Simulation summary

When BeBrI (space group Pmm2) (temperature: 300, carriers: holes, doping: 19) is calculated with phonons at Γ and the response to a field (r2SCAN+rVV10), the static permittivity entered in the AMSET transport calculation is 5.6 and the effective polar phonon energy is 55 meV.

We ran r2SCAN+rVV10 on In₂S₅ZnZr (space group P3m1) and found that its electron band mass is 0.99 m₀.

When P₂Se₆Sn₂ (space group R3̄) is calculated with r2SCAN+rVV10, the mean valence-band hole mass parallel to the layers is 0.44 m₀.

When ReTa₂Tc (space group Fm3̄m) is calculated with r²SCAN, the atomic volume is 16.1 Å^3/atom.